crystal  space group  theory  electronic DOS at the Fermi energy [per eV per atom]
La₂C₂Cl  C2/c  r²SCAN  0.25